First-principles data

Calculations on V_As+O near the interface of Al2O3 and As-terminated In0.5Ga0.5As(001) (1.1 Å into the In0.5Ga0.5As from interface 1, the upper As-terminated (001) face of In0.5Ga0.5As against Al2O3) with HISS (remark: one site in one model; includes a wider rearrangement of the stack; the same calculation in HSE06 missed its lab check) yield a thermodynamic charge transition level ε(+1/-1) referenced to the In0.5Ga0.5As valence band maximum of 0.41 eV.